Calculated properties

Compound; Symmetry; System; Theory; Result
orthorhombic PtPdSi2; Pmc21, No. 26; +3.6% biaxial strain in the (010) plane, other dimensions held; PBE; "average distance from each atom to its closest neighbor 2.472 angstrom; smallest first-neighbour distance of palladium 2.498 angstrom; maximum distance from Pd to its first-shell neighbors 3.013 angstrom"
Ga4Se3S; P3m1; +3.6% shear strain between [11-20] and [0001]; r2SCAN+D3(BJ); "average distance from each atom to its closest neighbor 2.418 angstrom; smallest first-neighbour distance of sulfur 2.365 angstrom; maximum distance from S to its first-shell neighbors 2.369 angstrom"
MoSSe; -; sheet; r²SCAN; "average distance from each atom to its closest neighbor 2.464 angstrom; out-of-plane distance between the outermost atoms 3.456 angstrom; unit cell dimension a 3.241 angstrom; b 5.637 angstrom; mean distance between the molybdenum site and the 6 closest atoms 2.486 angstrom"
CrTe2; -; sheet, +4% uniaxial strain in its plane, at right angles to a shortest lattice vector, other dimensions held; PBEsol; "average distance from each atom to its closest neighbor 2.675 angstrom; out-of-plane distance between the outermost atoms 3.238 angstrom; smallest first-neighbour distance of chromium 2.675 angstrom; maximum distance from Cr to its first-shell neighbors 2.697 angstrom"